Simulation summary

Within r2SCAN+rVV10, HNMe2 adsorbed on fluorinated MgO(111), with 13.1 bridging F per nm² (coverage 1.09 per nm², intact) is found to have a deformation energy of the surface of 0.11 eV, a deformation energy of the adsorbate of 0.00 eV, an interaction energy of the deformed adsorbate and surface of -0.44 eV and a nonlocal dispersion term of the adsorption energy of -0.21 eV. Within r2SCAN+rVV10, OH on a β-Si₃N₄(101̄0) substrate with NH₂ and NH areal densities of 4.5 and 4.5 nm⁻², respectively (associative (non-dissociative) adsorption at 0.76 nm⁻²) (remark: at best metastable, as a reacted form is lower in r2SCAN+rVV10; a bond of the surface opens) is found to have a deformation energy of the surface of 5.05 eV, a deformation energy of the adsorbate of 0.02 eV, an interaction energy of the deformed adsorbate and surface of -6.29 eV, a nonlocal dispersion term of the adsorption energy of -0.08 eV, a zero-point energy change on adsorption of 0.16 eV and a highest harmonic wavenumber of the adsorbate of 3055 cm-1.